With HISS, we obtain for PtPdAgGa (P4mm) an incompressibility of 152 GPa.
Calculations on Ta substituting for Np in NpTe (Fm-3m) (1 in 16) with HSE06 yield a net spin magnetisation per cell of 63.35 Bohr magnetons and a largest single-site spin moment (m_max) of 4.061 Bohr magnetons.